Calculated properties

When 4H-SiC is calculated with a model fitted to full electron-phonon transport (PBEsol, on bands fitted to HSE06's), the best power factor with electrons, as a mean over directions, by a model fitted to full matrix elements is 83 μW/(cm K²).

We ran a model fitted to full electron-phonon transport (PBEsol, on bands fitted to HSE06's) on the rubidium thallium oxide RbTlO₂ (#166) (carriers: electrons) and found that its best power factor with electrons, as a mean over directions, by a model fitted to full matrix elements is 3.2 μW/(cm K²).